Calculated properties

crystal; case; theory; remark; result
a free-standing (011) film of 8 cation layers cut from polar orthorhombic (Pca21) Hf0.5Zr0.5O2; polar axis c, Hf and Zr in alternate planes, with 3 H2O taken up on each face and 1 × (H⁺ taken off on the positive face and H⁺ added on the negative face) per 37 Å² cell; r²SCAN+rVV10; not checked against measurements; "CN_eff (cation layer 1 from the polarization's positive face) 6.4; CN_eff (cation layer 2 from the polarization's positive face) 6.9; CN_eff (cation layer 3 from the polarization's positive face) 6.8; CN_eff (cation layer 4 from the polarization's positive face) 6.8; CN_eff (cation layer 5 from the polarization's positive face) 6.8; CN_eff (cation layer 6 from the polarization's positive face) 6.8"
self-standing TiO2(001) film of 6 cationic layers derived from the bulk brookite structure; indexed on a 9.2 × 5.4 × 5.1 Å cell, with 1 H2O taken up on each face per 50 Å² cell; r²SCAN+rVV10; not checked against measurements; "effective coordination number in cation layer 1 from the surface, averaged over both faces 4.5; effective coordination number in cation layer 2 from the surface, averaged over both faces 5.7; effective coordination number in cation layer 3 from the surface, averaged over both faces 5.7"
freestanding (111)-oriented HfO2 thin film 8 cation layers thick, cut from the ferroelectric orthorhombic Pca2_1 phase; polar axis c, with 1 × (OH⁻ added on the positive face and H⁺ added on the negative face) per 45 Å² cell; r²SCAN+rVV10; not checked against measurements; "CN_eff (cation layer 1 from the polarization's positive face) 6.1; CN_eff (cation layer 2 from the polarization's positive face) 6.8; CN_eff (cation layer 3 from the polarization's positive face) 6.8; CN_eff (cation layer 4 from the polarization's positive face) 6.8; CN_eff (cation layer 5 from the polarization's positive face) 6.8; CN_eff (cation layer 6 from the polarization's positive face) 6.8"
a free-standing (001) film of 6 cation layers cut from antipolar orthorhombic (Pbca) ZrO2; indexed on a 10.1 × 5.3 × 5.1 Å cell, at +1.5% biaxial strain, bare; r²SCAN+rVV10; not checked against measurements; "effective coordination number in cation layer 1 from the surface, averaged over both faces 5.0; effective coordination number in cation layer 2 from the surface, averaged over both faces 6.8; effective coordination number in cation layer 3 from the surface, averaged over both faces 6.7"